Computed values

Task: estimate the DD-PBE0 on HSE06 geometries result for a C substitutional on N complexed with a P substitutional on Si (C_N–P_Si) in β-Si₃N₄ (charge -1, spin 1/2, on the N site with 3 Si at a mean 1.74 Å, about Cs symmetry, nucleus: Si with 4 N at 1.71 to 1.74 Å, 5.87 Å from the atom with the most spin, mean of 2 alike) (remark: this charge is never the stable one).
Answer: atomic spin population (Voronoi partitioning) 0.006 electrons

Task: estimate the DD-PBE0 on HSE06 geometries result for Zn on Si's site next to interstitial Cu in diamond cubic Si [Fd-3m] (charge +1, spin 1, about C3v symmetry, nucleus: Si with 4 Si at 2.35 Å, 3.83 Å from the atom with the most spin, mean of 3 alike) (remark: the ground state is unsure; probably depends on the cell's size).
Answer: atomic spin population (Voronoi partitioning) 0.029 electrons

Q: What does PBEsol on HSE06 geometries give for a Co substitutional on Si (Co_Si) in 4H-SiC [P6₃mc] (4H polytype, charge -2, spin 3/2, on the hexagonal site of Si, about C3v symmetry, nucleus: Co with 4 C at 2.02 to 2.03 Å, part of the defect and with the most spin)?
A: The atomic spin population (Voronoi partitioning) is 2.018 electrons.

Task: estimate the PBEsol on HSE06 geometries result for interstitial H next to interstitial O in alpha-quartz SiO2 [P3221] (charge 0, spin 1/2, about C1 symmetry, nucleus: Si with 4 O at 1.60 to 1.61 Å, 2.9 Å from the atom with the most spin).
Answer: atomic spin population (Voronoi partitioning) -0.001 electrons